Task: estimate the GFN1-xTB (tight binding) result for AlIn₆P₄As₃ in R3m ([0001] axis strained uniaxially by -0.5%).
Answer: strain energy Es 0.154 meV atom⁻¹ and applied uniaxial stress (σ > 0 for tension) -0.382 GPa

Q: What does PW91 give for AuNaBr₃ in C2/m?
A: The formation energy is -0.82 eV/atom.

Q: What does r²SCAN+D3(BJ)+SOC give for NbTaLi₂P₂Cl₂ in P6̄m2?
A: The DOS near EF (about ±0.4 eV) is 0.480 states/eV per atom.

Q: What does r²SCAN+D3(BJ) give for PtNbSe₄ in P2/m?
A: The volume is 22.4 A^3/atom.